Calculated properties

- monoclinic hafnium dioxide, defect pair of an Y-on-Hf substitution and interstitial H, charge +1, spin 1/2, about C1 symmetry, nucleus: O with 3 Hf at 2.06 to 2.16 Å, 2.64 Å from the atom with the most spin: DFT-HSE06 oxygen-17 hyperfine interaction tensor eigenvalue closest to zero 0.01 MHz, oxygen-17 hyperfine interaction tensor eigenvalue with the middle absolute value -0.13 MHz, largest-magnitude principal value of the ¹⁷O hyperfine tensor -43.0 MHz, core correction A_1c to the ¹⁷O Fermi-contact hyperfine coupling 12.1 MHz